DFT results

amorphous InGaZnO4, O atom (neighbours Ga at 1.83 Å (which has 4 O), Zn at 1.89 Å (4 O), Zn at 2.20 Å (4 O), In at 2.30 Å (6 O); 2.82 Å from the defect) at an O vacancy holding two H (charge +1; as two H on metals; the missing O was bonded to 1 Ga and 2 Zn; nearest metals Zn at 1.7 Å, Zn at 2.6 Å, Ga at 3.5 Å, Zn at 3.5 Å and Zn at 3.5 Å) | HSE06 on r2SCAN geometries (remark: a learned potential made the glass; this form is never the stable one in HSE06) | s-orbital spin population in the atom's PAW sphere: 0.003 electrons | p contribution to the atom's net spin in its projector augmented-wave (PAW) sphere: 0.032 electrons
clean Cu(111), reaction [Cl]* + Ru(EtCp)2 → EtCp* + [Cl]Ru(EtCp) (Ru(EtCp)2 = bis(ethylcyclopentadienyl)ruthenium) at a full inhibitor layer of trichloro(propyl)silane (bound by Si(nPr)Cl3 → SiC3H7Cl2* + Cl*; 2.0 per nm²), 1.48 nm² slab cell, gas phase at 10 Pa | transition-state theory on rev-vdW-DF2//r2SCAN+rVV10 (remark: not checked against measurements; a lower path may exist; no saddle was found; the products lie above the transition state; with estimated vibrations) | common logarithm of the net per-site reaction rate in s⁻¹ at 150 °C, competition from other reactions ignored: -28.9 | common logarithm of the net per-site reaction rate in s⁻¹ at 250 °C, competition from other reactions ignored: -22.9 | common logarithm of the net per-site reaction rate in s⁻¹ at 350 °C, competition from other reactions ignored: -18.8
cluster of 6 Ir atoms on the bare (0001) surface of α-Al₂O₃, unreacted with the surface | HSE06+D3(BJ)//r2SCAN+rVV10 (remark: the same calculation in r2SCAN+rVV10 missed its lab check; the program warned about an electronic state; the flat form isn't level) | energy of the heaped or upright form less the flat-lying form: 0.03 eV
amorphous SiO2 with 4.1 OH per nm², reaction O-H* + Hf(MeCp)2Me2 → O-Hf(MeCp)2Me* + CH4 (Hf(MeCp)2Me2 = dimethylbis(methylcyclopentadienyl)hafnium) at a full inhibitor layer of acetic acid (bound by AcOH + OH* → C2H3O2* + H2O; 3.4 per nm²), 1.45 nm² cell, gas at 10 Pa | transition-state theory on rev-vdW-DF2//r2SCAN+rVV10 (remark: not checked against measurements; a spectator ligand has slipped on or left its metal; one patch of a glass that a learned potential made; the slab has a lower form; with estimated vibrations) | common logarithm of the net per-site reaction rate in s⁻¹ at 150 °C, competition from other reactions ignored: -12.1 | common logarithm of the net per-site reaction rate in s⁻¹ at 250 °C, competition from other reactions ignored: -10.2 | common logarithm of the net per-site reaction rate in s⁻¹ at 350 °C, competition from other reactions ignored: -8.9
a-In–Ga–Zn–O with cation ratio In:Ga:Zn = 1:2:1, Zn atom (bonded to 4 O; 3.92 Å from the defect) at interstitial H (charge -1; as H on metal; nearest metals Zn at 1.5 Å, Ga at 2.1 Å, In at 3.3 Å, Zn at 3.4 Å and Ga at 3.5 Å) | r²SCAN (remark: such values missed their lab check; a learned potential made the glass; usually not the lowest form at this charge; includes a lasting rearrangement of the glass) | C_Q (e²qQ/h) of ⁶⁷Zn: 16.7 MHz | η (EFG): 0.78
Pb2ZrTiO6 in R3m, Ge on Ti's site, with the pure elements as reservoirs | r2SCAN with HSE06 band edges (remark: not checked against measurements) | formation energy with the Fermi level at midgap: 4.88 eV | lowest-formation-energy charge state at midgap: 0.00 e
Mo adatom on freestanding perfect graphene, biaxially stretched by 2%, at the relaxed adatom position | r2SCAN+rVV10 (remark: the spin state depends on the k-mesh) | site-projected moment of Mo (Hirshfeld scheme): 5.30 μB | total magnetic moment: 6 μB
Ge(100)-p(2×2) + 0.8 HCl/nm², adsorbed on the bare buckled-dimer surface, reaction HCl(g) → HCl(surface, split or whole), simulation cell with a 1.28 nm² cross-section parallel to the surface | HSE06//r2SCAN+rVV10 (remark: r2SCAN+rVV10 missed its lab check on metals) | mean ΔE_rxn from zero up to this coverage: -1.74 eV
hydroxylated rutile SnO₂(110) (4.7 terminal OH nm⁻², 4.7 bridging OH nm⁻²), reaction O-H* + GaMe3 → O-GaMe2* + CH4 (first ligand exchange), cell cross-section 1.29 nm² parallel to the surface | rev-vdW-DF2//r2SCAN+rVV10 (remark: r2SCAN+rVV10 missed its lab check on barriers; a higher saddle may lie on the way; sensitive to the slab's thickness) | activation barrier from the adsorbed state: 0.38 eV | transition-state energy relative to the separated reactants: -0.27 eV | backward barrier from the adsorbed products: 1.71 eV | energetic span δE, max(Ej − Ei) with state j after state i, desorption included: 0.38 eV
tantalum in place of an ruthenium atom in amorphous Ru₃₇Ta₃₇N₂₆, average over sites | r²SCAN (remark: not checked against measurements; a learned potential made the glass; some hops end in hardly any well; only 1 site gave a value; sites were chosen for an easy hop of the host's atom) | migration barrier into a neighboring Ru vacancy: 1.69 eV | excess activation energy of vacancy-mediated hopping over Ru's own (hop barrier difference less vacancy binding): -0.51 eV
SiCl3CH3 adsorbed on Si-terminated C54-TiSi2(111) | rev-vdW-DF2 (remark: this method missed its lab check on binding energies) | ΔG_ads (harmonic approximation, 200 °C, 10 Pa): 0.82 eV | ΔG_ads (harmonic approximation, 300 °C, 10 Pa): 1.06 eV | ΔG_ads (harmonic approximation, 400 °C, 10 Pa): 1.29 eV
Br atom elimination from MnBr₂ upon gas-phase electron capture to leave the MnBr⁻ anion | ωB97M-V//ωB97X-D3(BJ) (remark: not checked against measurements) | thermochemical threshold at 0 K: 2.33 eV